Computed values

LDA gives K6MnSe4 [P63mc] (spins alternating (0001) planes) a magnetization M of 0.00 μ_B/atom.

PBE+D3(BJ) predicts that ordered Mg0.5Zn0.5H2O2 [P2/m] (+2.4% biaxial strain in (100), no Poisson relaxation) has a total energy per atom referenced to zero strain of 5.063 meV per atom and an average of the two in-plane principal stresses (tension taken as positive) of 4.634 GPa.

Experiment gives Mn4N (Pm-3m) a saturation moment per atom of 0.23 μB (ε, extrapolated to 0 K). PBEsol gives antiperovskite Mn4N [Pm-3m] (remark: doubtful) a magnetization M of 0.27 μ_B/atom.

PW91 predicts that AuGd2Sb4 [P-4m2] has a calculated E_gap of 0.00 eV.

CHGNet 0.3.0 (machine-learned potential) predicts that HfSnO4 [P-4m2] (at 3 GPa) has a volume of 11.4 A^3/atom.

PBE predicts that ordered Ba0.5Ca0.5ZrO3 [Fm-3m] has a volume of 14.7 A^3/atom.

r2SCAN predicts that B2 RuSc [Pm-3m] (ε_biax = +3% in the (111) plane) has a density of states N(E) averaged over approximately EF ± 0.2 eV of 0.836 states/eV per atom, a ⟨vF⟩ of 5.394 10⁵ m/s, a total energy per atom referenced to zero strain of 16.58 meV per atom and an average of the two in-plane principal stresses (tension taken as positive) of 5.446 GPa.

PBEsol+D3(BJ) gives KLi2AuO2 [I4mm] (+1.5% uniaxial strain along [110]) a calculated lowest direct bandgap of 3.093 eV.